1. OH adsorbed on Si/Ti-terminated C54-TiSi2(131) (axes a < b < c): rev-vdW-DF2 nearest-neighbour O_ads–Ti_surf distance 1.80 angstrom, intra-adsorbate O–H bond length 0.96 angstrom
2. O$_3$ adsorbed on TiN(111) terminated by a NH monolayer that continues the N sublattice, associative (non-dissociative) adsorption at 1.08 nm⁻²: r²SCAN+rVV10 (remark: an idealized termination; at best metastable, as a reacted form is lower in r2SCAN+rVV10; a bond of the surface opens) shortest interfacial O-Ti bond, adsorbate O to substrate Ti 1.95 angstrom, largest change in O-O bond length on adsorption 0.193 angstrom
3. C2H5OH(ads) on clean Ti(0001), associative (non-dissociative) adsorption at 0.84 nm⁻²: rev-vdW-DF2 (remark: the program warned about an electronic state; at best metastable, as a reacted form is lower in r2SCAN+rVV10) shortest interfacial O-Ti bond, adsorbate O to substrate Ti 2.29 angstrom